With r²SCAN, we obtain for C on O's site in wurtzite ZnO [P63mc] a d_NN(C–Zn) at q = 0 of 1.97 Å, an off-centre displacement of the C atom at charge 0 of 0.04 Å, a d_NN(C–Zn) at q = -1 of 1.94 Å and an off-centre displacement of the C atom at charge -1 of 0.03 Å.